First-principles data

compound, method, remark, point-defect segregation energy from bulk IrAl (negative if exothermic) [eV]
diffusion of the pair of substitutional Mo and a vacancy on Al sites along the Σ5 (310)[001] symmetric tilt grain boundary in CsCl-type IrAl, RPBE, not checked against measurements; not relaxed in its magnetic state, -1.35